Na2PtS2 in Immm by optPBE-vdW → enthalpy of formation -0.97 eV atom⁻¹